Calculations on Al2Au2Ba3 [Immm] with r²SCAN yield an average Ba Bader charge of 1.15 e, an average Au Bader charge of -2.05 e and an average Al Bader charge of 0.32 e.
With r²SCAN, we obtain for Cr3AlMg2S8 [R-3m] an electron occupation of the 3p subshell per aluminum atom of 1.7, an electron occupation of the 3d subshell per chromium atom of 4.6, a mean energy of the filled chromium 3d states measured from the valence band edge of -1.68 eV, an electron occupation of the 3p subshell per sulfur atom of 4.9 and a mean energy of the filled sulfur 3p states measured from the valence band edge of -2.42 eV.
With r2SCAN+U, we obtain for MoZrGaO6 [P4_2nm] a net spin moment of 0.00 Bohr magnetons per atom.
Calculations on InZr4N2 [Cmcm] with r²SCAN yield an average interband dielectric loss factor ε″ over the 800–2500 nm band of 33.
Calculations on C12H4Cl3O5S5 [P-1] with r2SCAN+rVV10 yield an electron occupation of the 2p subshell per carbon atom of 2.5, a mean energy of the filled carbon 2p states measured from the valence band edge of -6.27 eV, an electron occupation of the 1s subshell per hydrogen atom of 0.6, a mean energy of the filled hydrogen 1s states measured from the valence band edge of -7.69 eV, an electron occupation of the 2p subshell per oxygen atom of 4.7 and a mean energy of the filled oxygen 2p states measured from the valence band edge of -4.25 eV.
With r2SCAN+U, we obtain for NpNiCeO6 [P-31c] a magnitude of the Ni spin magnetic moment with spin-orbit coupling of 1.67 μ_B, a magnitude of the Np spin magnetic moment with spin-orbit coupling of 0.99 μ_B and a total spin magnetic moment with spin-orbit coupling of 1.05 μB per formula unit.
With r²SCAN, we obtain for CaCu2GaAl [Imm2] a ρ × λ (worst axis) of 10.4 ×10⁻¹⁶ Ω m².
With HSE, we obtain for CaNiPt3O8 [R-3m] a calculated band gap of 3.64 eV.
Calculations on InMg3Ba2Ge4 [P-4m2] with r²SCAN (remark: metallic, and in good metals electrons carry most of the heat) yield a Pugh's ratio B/G of 1.60, a longitudinal sound velocity of 4.20 km/s, a shear-wave speed c_s of 2.45 km/s, a Debye velocity of 2.72 km/s, a Debye temperature of 276 K and a minimum phonon thermal conductivity of 0.59 W/mK.
With r²SCAN, we obtain for Sc6C2O [C2/m] a ħω_p (intraband, unscreened) of 2.66 eV, a minimum unscreened plasma energy over polarizations of 1.34 eV, an energy of the lowest plasmon mode of 12.47 eV, a plasmonic FOM (−Re ε/Im ε) at 633 nm of 0.05, an opaque-surface solar absorptance α_sol of 55 % and a luminous transmittance T_lum for a 10 nm thin film of 49 %.
With r2SCAN+U+rVV10 shifted to the HSE06 gap, we obtain for VK2RbBr6 [R3] a direct optical absorption onset E_onset at 1 μm⁻¹ of 2.99 eV, a calculated absorption onset relative to the band gap of 0.08 eV, a direct optical absorption onset E_onset at 10 μm⁻¹ of 4.79 eV, an α at 589 nm (direct transitions only) of 0.00 per μm and a photovoltaic efficiency limit of a 0.5 μm film from direct optical transitions of 3.1 %.
Calculations on CdNa2O2 [P2_1/c] with HSE yield a calculated smallest direct band-gap energy E_g,dir of 2.29 eV and a calculated energy gap including spin-orbit interaction of 2.27 eV.
Calculations on TaNi2Pt8 [C2/m] with r²SCAN yield a net spin moment of 0.25 Bohr magnetons per atom.
Calculations on CuPt2Mg [P4/mmm] with r²SCAN yield a ħω_p (intraband, unscreened) of 6.54 eV, a minimum unscreened plasma energy over polarizations of 6.27 eV, an energy of the lowest plasmon mode of 16.97 eV, a plasmonic FOM (−Re ε/Im ε) at 633 nm of 0.33, an opaque-surface solar absorptance α_sol of 34 % and a luminous transmittance T_lum for a 10 nm thin film of 26 %.
In experiments on SiO2 (α-quartz, P3121), the band gap is 8.9 eV. Calculations on SiO2 [Cmce] with HSE yield a calculated band gap of 7.18 eV.
Calculations on Mg4B6O12Se [I-43m] with r²SCAN yield an absolute value of eQV_zz/h at the boron nucleus of 0.132 MHz, a maximum boron nuclear quadrupole resonance (NQR) frequency of 0.066 MHz, a principal EFG component V_zz at the O site of 9.75 ×10²¹ V/m², an oxygen electric field gradient (EFG) asymmetry parameter of 0.57, an absolute value of eQV_zz/h at the oxygen nucleus of 6.03 MHz and a maximum oxygen nuclear quadrupole resonance (NQR) frequency of 1.71 MHz.
Calculations on BiSr2NaO [P4/mmm] with r2SCAN+rVV10 shifted to the HSE06 gap yield a RI at 589 nm (polarization ⊥ c) of 3.08 and a n_c(589 nm) of 3.02.
Calculations on RbOsO3 [P63/mmc] with r²SCAN yield a ΔE_f of -1.40 eV atom⁻¹.
Calculations on ZnAg4Sr2 [P2_1/m] with r²SCAN yield a principal EFG component V_zz at the Zn site of -1.82 ×10²¹ V/m², a zinc electric field gradient (EFG) asymmetry parameter of 0.44, an absolute value of eQV_zz/h at the zinc nucleus of 5.38 MHz and a maximum zinc nuclear quadrupole resonance (NQR) frequency of 1.56 MHz.
With r2SCAN+U, we obtain for PaCo2Cs2O6 [P2_1/m] a volume of 19.0 A^3/atom.
With r²SCAN, we obtain for VGaO4 [Pnc2] an E_above_hull of 43 meV per atom, a cohesive energy per atom of 5.43 eV atom⁻¹ and a mass density of 5.24 g/cm³.
Calculations on Rb3ZnH5 [I4/mcm] with r2SCAN shifted to the HSE06 gap yield a RI at 589 nm (polarization ⊥ c) of 1.72 and a n_c(589 nm) of 1.74.
Calculations on CoFr3F6 [P-1] with r2SCAN+U shifted to the HSE06 gap yield a direct optical absorption onset E_onset at 1 μm⁻¹ of 4.24 eV, a calculated absorption onset relative to the band gap of 0.06 eV, a direct optical absorption onset E_onset at 10 μm⁻¹ of 5.28 eV, an α at 589 nm (direct transitions only) of 0.00 per μm and a photovoltaic efficiency limit of a 0.5 μm film from direct optical transitions of 0.0 %.
With r²SCAN, we obtain for AlRu2Sc6 [Immm] an average Sc Bader charge of 1.24 e, an average Ru Bader charge of -2.72 e and an average Al Bader charge of -1.97 e.